Task: estimate the SCAN+rVV10 result for HSbS2 (No. 12) (remark: doubtful).
Answer: hole effective mass mh* harmonically averaged over directions 0.771 m_e

Q: What does HSE06+D3 give for PCl5 (phosphorus pentachloride) (No. 14)?
A: The theoretical lowest direct bandgap is 4.101 eV.

Task: estimate the hybrid DFT (HSE06) result for Sc4ZrFe5 (P4/mmm) (at 2 GPa).
Answer: theoretical energy gap 0.00 eV

Task: estimate the DFT (PBEsol) result for Co4InNi (No. 187).
Answer: near-Fermi-level density of states (DOS, window half-width ≈ 0.2 eV) 0.941 states/eV per atom, spin polarization near the Fermi level -60.85 %, maximum local spin moment 1.747 μ_B, MAE (positive for easy axis) 0.054 meV per atom, Ku 0.712 MJ/m³ and M_orb for the most magnetic atomic species 0.083 μ_B

Q: What does DFT (r2SCAN) give for AgZnCdTlS4 (No. 40)?
A: The formation energy per atom is -0.53 eV atom⁻¹.

Q: What does hybrid DFT (HSE06) give for ZrTiSe3Te (No. 8) (remark: doubtful: it includes the strain energy of another functional's geometry)?
A: The formation energy per atom is -1.29 eV atom⁻¹.

Q: What does DFT (PBEsol) give for MgZnMo2As4 (P-3m1)?
A: The formation energy per atom is -0.22 eV atom⁻¹.

Q: What does DFT (r2SCAN) give for FePt6Pd (No. 139)?
A: The near-Fermi-level density of states (DOS, window half-width ≈ 0.4 eV) is 1.133 states/eV per atom and the maximum local spin moment is 3.519 μ_B.